formula & symmetry & case & method & cell volume per atom [A^3/atom] \\
\hline
TiSn3S8 & R-3m, no. 166 & +0.75% biaxial strain in the (0001) plane & SevenNet-l3i5 (machine-learned potential) & 23.8 \\